r2SCAN+rVV10 predicts that LiInSiS4 (No. 74) has a mean atomic volume of 18.9 Å³/atom.